Computed values

When SiO₂ [Ama2, no. 40] is calculated with optB88-vdW, the effective mass of electrons is 1.39 m₀. In experiments on SiO2 (amorphous), the electron mass is 0.5 m_e (film, tunnelling effective mass, thermally grown thin oxide, Fowler-Nordheim tunnelling). When Cd₂As₂O₇ [P-1, no. 2] is calculated with DFT (LDA), the effective mass of electrons is 0.28 m₀. We ran DFT (LDA) on SiC [P3m1, no. 156] and found that its effective mass of electrons is 0.34 m₀. Experiment gives SiC (phase not stated) an electron mass of 0.6 m_e. When CaBi₂O₆ [P-31m, no. 162] (+1% biaxial strain parallel to (10-10)) is calculated with DFT (PBEsol), the effective mass of electrons is 0.33 m₀. We ran BEEF-vdW on C16H22Br6F2N2Sn [P-1] and found that its effective mass of electrons is 2.55 m₀. We ran DFT (r2SCAN) on Li₃LuAs₂ [P-3m1, no. 164] and found that its effective mass of electrons is 0.33 m₀. We ran SOGGA on BaPb₄Se₅ [Immm, no. 71] and found that its effective mass of electrons is 0.28 m₀. When MgB4 [Pnma] (+3.6% biaxial strain in the (001) plane, other dimensions held) is calculated with mBJ, the effective mass of electrons is 0.46 m₀. When SrZnO₂ [R-3m, no. 166] ((10-10) biaxial strain, ε_∥ = +2%, ε_⊥ = 0) is calculated with DFT (PBEsol), the effective mass of electrons is 0.49 m₀. We ran vdW-DF3-opt1 on Cu₂CaSiS₃Se [Cm, no. 8] and found that its effective mass of electrons is 0.27 m₀. We ran rev-vdW-DF2 on ordered Mo₀.₂₅W₀.₇₅Te₂ [Imm2, no. 44] ((010) biaxial strain, ε_∥ = +2%, ε_⊥ = 0) and found that its effective mass of electrons is 0.62 m₀. We ran hybrid DFT (HSE06) on Sr₃WO₆ [C2/m, no. 12] ((010) biaxial strain, ε_∥ = +2%, ε_⊥ = 0) and found that its effective mass of electrons is 0.93 m₀. We ran DFT (PBEsol) on InGa₂AlP₄ [I-4, no. 82] (remark: doubtful) and found that its effective mass of electrons is 0.34 m₀. When paratellurite (TeO₂) (+1% biaxial strain parallel to (001)) is calculated with LAK, the effective mass of electrons is 0.96 m₀. When PbCd₃S₄ [Pm, no. 6] ((001) biaxial strain, ε_∥ = +2.25%, ε_⊥ = 0) is calculated with hybrid DFT (HSE06), the effective mass of electrons is 0.29 m₀. When Ge [P43212] (+1% biaxial strain in the (001) plane) is calculated with DFT (r2SCAN), the effective mass of electrons is 0.09 m₀. As measured, unstrained Ge (Fd-3m) has an electron mass of 0.082 m_e (light electrons (smaller of two masses)). When Li₃Y₃Pd₂PtSi₃ [Imm2, no. 44] is calculated with AM05, the effective mass of electrons is 0.68 m₀. We ran DFT (r2SCAN) on wakefieldite (YVO₄) (-2% biaxial strain parallel to (100)) and found that its effective mass of electrons is 1.16 m₀. We ran N12 on MgCuGaTe₃ [Cm, no. 8] and found that its effective mass of electrons is 0.09 m₀. We ran DFT (PBEsol) on Li2HgSiS2Se2 [Fmm2] and found that its effective mass of electrons is 0.20 m₀. When Cu₂MgSiSSe₃ [Cm, no. 8] is calculated with DFT (LDA), the effective mass of electrons is 0.14 m₀. We ran TPSS on CdZnGeSe₄ [I-4, no. 82] ((001) biaxial strain, ε_∥ = -4.5%, ε_⊥ = 0) and found that its effective mass of electrons is 0.14 m₀. When CsB3S5 [P1] (+1.5% uniaxial strain along [100]) is calculated with DFT (PBEsol), the effective mass of electrons is 1.08 m₀. When Cd4Mg4Se7Te [Pmm2] is calculated with DFT (PBEsol), the effective mass of electrons is 0.13 m₀. We ran rVV10 on C₁₄H₆Mn₂O₆ [P-1, no. 2] (under 6 GPa pressure) (remark: doubtful) and found that its effective mass of electrons is 4.21 m₀. We ran DFT (r2SCAN) on 2H-GaAs ((11-20) biaxial strain, ε_∥ = +3%, ε_⊥ = 0) and found that its effective mass of electrons is 0.03 m₀. When unstrained GaAs (cubic, F-43m) is measured, the electron mass is 0.067 m_e (300 K). We ran mBEEF on Ba4Sn2SO7 [C2/m] and found that its effective mass of electrons is 0.51 m₀. We ran r²SCAN+D3(BJ) on C₇H₆FN₃O₄S₂ [P1, no. 1] (+1.2% biaxial strain parallel to (001)) (remark: doubtful) and found that its effective mass of electrons is 6.16 m₀. We ran DFT (r2SCAN) on Sr₃Al₂O₆ [I4/mmm, no. 139] (+2.4% biaxial strain parallel to (100)) and found that its effective mass of electrons is 0.58 m₀. When wolframite-type MgWO₄ [P2/c, no. 13] (+1.5% [100] uniaxial strain, lateral dimensions fixed) is calculated with DFT (PBEsol), the effective mass of electrons is 2.31 m₀. We ran DFT (r2SCAN) on AlN [Fm-3m, no. 225] (ε_[110] = -1%, uniaxial) (remark: doubtful) and found that its effective mass of electrons is 0.40 m₀. When C₄H₈N₂O₃ [P2₁, no. 4] (under 3 GPa pressure) is calculated with DFT (LDA), the effective mass of electrons is 2.54 m₀.